Calculated properties

## CaLuGaSi (Amm2)
optB86b-vdW results
average volume per atom: 22.4 A^3/atom

## cubic YInF6 (yttrium indium fluoride) (Fm-3m)
PBEsol results
calculated band gap: 6.03 eV

## orthorhombic ordered In0.8Al0.2P0.2As0.8 (Imm2)
HSEsol results
electron effective mass m*: 0.06 m_0

## cubic Hf-Cu-Rh-In compound HfCuRhIn (F-43m)
PBEsol results
C44: 72.28 GPa
directionally averaged bare plasma frequency: 4.278 eV
ρ × λ (directional average): 12.13 10⁻¹⁶ Ω m²
Poisson's ratio from the Hill-averaged bulk and shear moduli: 0.376
aggregate compressional wave velocity V_P: 4.346 km s⁻¹
speed of sound (shear waves, polycrystal): 1.939 km s⁻¹

## LiYSTe (P3m1)
HLE16 results
⟨ε_∞⟩: 5.108
orientationally averaged refractive index in the long-wavelength limit: 2.260
signed birefringence (n_ε − n_ω): -0.443

## Y2Se3 (C2/m), +1.5% biaxial strain in the (001) plane
HSE06 results
distance from Y to its farthest first-shell neighbor: 2.956 Å
perpendicular strain ε_⊥ along the (001) normal: -1.083 %

## tetragonal MnGaGe (manganese gallium germanide) (P4/nmm)
HISS results
magnetic moment: 1.35 μB/atom
experiment: saturation moment per atom 0.553 μB (Cu2Sb type)

## tetragonal Mn-Ni-Al compound Mn2NiAl3 (P4/mmm)
HSE06 results
DOS within ~0.2 eV of E_F: 0.278 states/eV per atom
spin polarization around the Fermi energy: -33.52 %
largest local magnetic moment (spin contribution): 4.054 Bohr magnetons

## Sn2GeSSe5 (P3m1)
HSE06+D3(BJ) results
average volume per atom: 23.0 A^3/atom

## tetragonal CaSnSe2 (calcium tin selenide) (P4/mmm)
SCAN results
heat of formation: -1.33 eV atom⁻¹

## tetragonal CuFSSr (P4/nmm)
r²SCAN results
remark: without LO-TO splitting
highest optical phonon frequency at Γ: 330 cm^-1

## rhombohedral Mg2YBiO6 (magnesium yttrium bismuth oxide) (R3)
PBEsol results
remark: doubtful
hole effective mass m_h* harmonically averaged over directions: 3.296 m_0

## Ni4N (Pm-3m), +2.4% biaxial strain in the (001) plane, other dimensions held
optB88-vdW+SOC results
calculated band gap: 0.00 eV

## tetragonal BeP4Si2Zn (I-4)
PBEsol results
wavenumber of the lowest-lying optical phonon at the Brillouin zone centre (negative if imaginary): 130.5 cm^-1

## orthorhombic ordered Hg0.2Zn0.8Se0.8Te0.2 (Imm2)
PBEsol results
average volume per atom: 24.6 A^3/atom

## double perovskite AlNbO6Sr2, +1% isotropic strain within the (111) plane
HSE06+BSE results
binding energy of the lowest zero-momentum exciton: 0.710 eV
index of refraction at 589 nm (excitons included): 2.188